{"formula": "SrTe3", "sg": "P-421m", "case": "(100) surface plane, 3.9-Å-thick slab", "xc": "DFT-PBEsol", "surface energy [J m⁻²]": 0.3}
{"formula": "ordered Mg0.2Hg0.8Te", "sg": "R3m", "case": "(010) surface plane, 4.6-Å-thick slab", "xc": "r2SCAN+D4", "remark": "doubtful: it includes the strain energy of another functional's geometry", "surface energy [J m⁻²]": 0.2}
{"formula": "KHS (potassium hydrosulfide)", "sg": "R3m", "case": "(11-20) surface plane, 7.4-Å-thick slab", "xc": "DFT-HSE06", "surface energy [J m⁻²]": 0.2}
{"formula": "La3Au2Si4", "sg": "C2/m", "case": "(010) surface plane, 8.5-Å-thick slab", "xc": "DFT-PBEsol", "surface energy [J m⁻²]": 1.3}
{"formula": "MgSc4PdCu2", "sg": "R-3m", "case": "(11-20) surface plane, 7.0-Å-thick slab", "xc": "r2SCAN+D3(BJ)", "remark": "doubtful: it includes the strain energy of another functional's geometry", "surface energy [J m⁻²]": 1.5}
{"formula": "ordered PbSe0.75Te0.25", "sg": "P4/mmm", "case": "(110) surface plane, 15.5-Å-thick slab", "xc": "DFT-r2SCAN", "surface energy [J m⁻²]": 0.2}
{"formula": "ErCrO3 (erbium chromite)", "sg": "Pnma", "case": "(100) surface plane, 5.5-Å-thick slab", "xc": "rigid-ion Morse (force field)", "surface energy [J m⁻²]": 2.2}
{"formula": "Au2SnSb2", "sg": "R-3m", "case": "(10-11) surface plane, 10.6-Å-thick slab", "xc": "PET-OMat-S (machine-learned potential)", "surface energy [J m⁻²]": 0.6}
{"formula": "Ti3CuZn2", "sg": "P4/mmm", "case": "(110) surface plane, 5.9-Å-thick slab", "xc": "DFT-r2SCAN", "surface energy [J m⁻²]": 1.8}
{"formula": "InGaBP3", "sg": "Cm", "case": "(010) surface, 5.5 Å film", "xc": "DFT (LDA)", "remark": "doubtful: it includes the strain energy of another functional's geometry", "surface energy [J m⁻²]": 1.0}
{"formula": "NaAcPb2S4", "sg": "I4/mmm", "case": "(100) surface plane, 11.8-Å-thick slab", "xc": "DFT-r2SCAN", "surface energy [J m⁻²]": 0.3}
{"formula": "MnSi2 (manganese disilicide)", "sg": "I4/mmm", "case": "(001) surface plane, 7.3-Å-thick slab", "xc": "BLYP+SOC", "remark": "doubtful: it includes the strain energy of another functional's geometry", "surface energy [J m⁻²]": 0.9}
{"formula": "RbNiBr3 (rubidium nickel tribromide)", "sg": "P63/mmc", "case": "(10-10) surface plane, 6.3-Å-thick slab", "xc": "optPBE-vdW", "remark": "not the ground state; doubtful: it includes the strain energy of another functional's geometry", "surface energy [J m⁻²]": 0.2}
{"formula": "CaRuRhC2", "sg": "I-4m2", "case": "(100) surface plane, 11.1-Å-thick slab", "xc": "SOGGA", "remark": "doubtful: it includes the strain energy of another functional's geometry", "surface energy [J m⁻²]": 1.7}
{"formula": "Sr3Ca4Zn", "sg": "P4/mmm", "case": "(110) surface plane, 13.7-Å-thick slab", "xc": "r2SCAN+D3(BJ)", "remark": "doubtful: it includes the strain energy of another functional's geometry", "surface energy [J m⁻²]": 0.5}
{"formula": "LaSbO4 (lanthanum orthoantimonate)", "sg": "C2/c", "case": "(001) surface plane, 6.1-Å-thick slab", "xc": "DFT-PBEsol", "surface energy [J m⁻²]": 1.1}
{"formula": "Ti2ZnO", "sg": "Cmcm", "case": "(001) surface plane, 8.2-Å-thick slab", "xc": "DFT-r2SCAN", "surface energy [J m⁻²]": 1.5}
{"formula": "BaPt4Si4", "sg": "I4/m", "case": "(001) surface plane, 4.6-Å-thick slab", "xc": "r2SCAN+SOC", "remark": "doubtful: it includes the strain energy of another functional's geometry", "surface energy [J m⁻²]": 1.1}
{"formula": "ordered Ge0.5Si0.5O2", "sg": "Pc", "case": "(010) surface plane, 14.2-Å-thick slab", "xc": "DFT-PBEsol", "surface energy [J m⁻²]": 1.5}
{"formula": "TiNb2Ru3", "sg": "P-3m1", "case": "(11-20) surface plane, 8.8-Å-thick slab", "xc": "r2SCAN+SOC", "remark": "doubtful: it includes the strain energy of another functional's geometry", "surface energy [J m⁻²]": 2.1}
{"formula": "Cr2NiB2", "sg": "Immm", "case": "(100) surface, 10.6 Å film", "xc": "DFT-r2SCAN", "surface energy [J m⁻²]": 4.0}
{"formula": "Zr2GaN", "sg": "R3m", "case": "(11-20) surface plane, 4.8-Å-thick slab", "xc": "DFT-r2SCAN", "surface energy [J m⁻²]": 1.8}
{"formula": "Ba2Al", "sg": "C2/m", "case": "(010) surface plane, 9.1-Å-thick slab", "xc": "MS-B86bl", "remark": "doubtful: it includes the strain energy of another functional's geometry", "surface energy [J m⁻²]": 0.3}
{"formula": "Pd7In", "sg": "I4/mmm", "case": "(100) surface plane, 9.8-Å-thick slab", "xc": "MACE-MPA-0 (machine-learned potential)", "surface energy [J m⁻²]": 1.5}